First-principles data

A neutral carbon vacancy defect (Vac_C) (next to 3 Si and 1 Sn) in trigonal GeSi3C3Sn (space group P3m1) (32-atom simulation cell) was studied in PBE, where its density of states within about 0.4 eV of the Fermi level equals 0.199 states/eV per atom. ZnGeN2 (space group R3m) was studied in PBE, where its computed gap between filled and empty levels equals 0.000 eV. Within PBE, the (0001) surface of beta-Si3N4 (space group P63/m) (5.8 Å film) is found to have an ionization energy of 6.17 eV. the tetragonal ordered In0.8Ga0.2Bi (100) surface (space group I-4m2) (9.6 Å thick) was studied in PBE, where its mean distance to the nearest neighbour equals 2.905 Å, its distance between the film's outermost nuclei equals 8.018 Å and its shortest distance between two atoms equals 2.783 Å. the tetragonal CaC2 (110) surface (16.2 Å thick) was studied in PBEsol+D3, where its ionization energy equals 4.94 eV. Within PBE, the orthorhombic ordered In0.5Ga0.5As0.5Sb0.5 (100) surface (space group Pmm2) (15.3 Å thick) is found to have an ionization energy of 4.55 eV. Within PBEsol, a neutral gallium vacancy defect (Vac_Ga) in rhombohedral GaAlO3 (space group R3c) (40-atom simulation cell) is found to have a net spin moment of the cell of 2.998 μB and a largest spin moment on one atom of 0.381 μB. the rhombohedral PtFe (10-10) surface (space group R-3m) (4.7 Å thick) was studied in PBEsol, where its work function equals 5.02 eV. the monoclinic ordered InP0.75As0.25 (010) surface (space group Cm) (6.3 Å thick) was studied in HSE06@PBE, where its electron affinity equals 3.97 eV. Within PBE, the hexagonal Hf3Sb2S3 (10-11) surface (space group P-62m) (10.0 Å thick) is found to have a work function of 5.06 eV. Within PBE, a neutral titanium vacancy defect (Vac_Ti) (site 1 of 3) in monoclinic ordered Hf0.5Ti0.5N (space group C2) (relative to the pure elements, supercell of 36 atoms) (remark: doubtful: it includes the strain energy of another functional's geometry) is found to have a formation energy of 2.38 eV. Within WC, an antimony atom occupying a germanium lattice site (Sb_Ge) in cubic ordered Si0.875Ge0.125 (space group P-43m) (1 of 4 replaced) (remark: doubtful) is found to have a net spin moment of the cell of 0.002 μB and a largest spin moment on one atom of 0.000 μB. Within LDA, tetragonal ordered Si0.5Ge2.5N4 (space group I-4) (remark: doubtful: it includes the strain energy of another functional's geometry) is found to have a formation energy of -0.58 eV per atom. Within PBEsol, the tetragonal In2Te5 (100) surface (space group I4/m) (12.0 Å thick) is found to have an electron affinity of 4.41 eV. Within r2SCAN, a neutral As-on-Sb antisite in CuPt-ordered Ga2AsSb (space group R3m) (28-atom cell, from the pure elements) (remark: doubtful: it includes the strain energy of another functional's geometry) is found to have a formation energy of -0.54 eV. Within PBE, a tungsten atom occupying a tantalum lattice site (W_Ta) in double perovskite Ba2YTaO6 (space group Fm-3m) (1 of 4 replaced) (remark: doubtful) is found to have a net spin moment of the cell of 0.333 μB and a largest spin moment on one atom of 0.216 μB. Within PBEsol, a phosphorus atom occupying a selenium lattice site (P_Se) in cubic Ca6Pb2NSe (space group Fm-3m) (1 of 4 replaced) is found to have a substitution energy of 1.68 eV. the monoclinic ordered CoGe0.5Si0.5 (001) surface (space group P21) (9.0 Å thick) was studied in PBE, where its work function equals 4.52 eV. A neutral hydrogen interstitial (H_i) in L12 NbRu3 (32-atom cell, Ru-rich growth conditions) was studied in SevenNet-0 (machine-learned potential), where its formation energy equals -0.26 eV. An atomically thin sheet of monoclinic SnPtSSe3 (space group Pm) (2 layers thick) was studied in HSE06 (remark: doubtful), where its ionization energy equals 5.81 eV. A (10-10) surface slab of PtTe2 (~14 Å thick) was studied in PBE, where its lattice constant a equals 4.082 Å, its lattice constant b equals 5.334 Å, its mean distance to the nearest neighbour equals 2.682 Å and its height between the outermost atoms equals 12.71 Å. A (11-20) surface slab of YB2 (ca. 10 Å thick, outermost yttrium exchanged for hafnium) was studied in PBEsol, where its mean distance to the nearest neighbour equals 2.037 Å, its height between the outermost atoms equals 7.862 Å and its distance from a replaced site to the nearest atom of the rest of the film equals 2.551 Å. Within PET-OMAD-S+D3(BJ) (machine-learned potential), monoclinic CuAlI4 (space group C2/m) is found to have a bulk modulus of 36 GPa. A neutral germanium vacancy defect (Vac_Ge) (site 1 of 3) in monoclinic ordered Si0.5Ge0.375Sn0.125 (space group Pm) (32-atom supercell, +0.75% in-plane biaxial strain, (100)-oriented in the ordered crystal's frame) was studied in PBEsol, where its net spin moment of the cell equals 0.001 μB and its largest spin moment on one atom equals 0.000 μB.